We ran r2SCAN+rVV10//rev-vdW-DF2 on SiH4* dissociating to SiH3* + H* on Ni/Si-terminated NiSi(111) at 1.9 Me-amd/nm² (1.54 nm² cell, Me-amd: N,N'-dimethylacetamidinate) (remark: the same calculation in rev-vdW-DF2 missed its lab check on clean surfaces' barriers; the search may have missed a lower arrangement of the layer) and found that its ETS relative to the gas-phase reactant is -0.07 eV.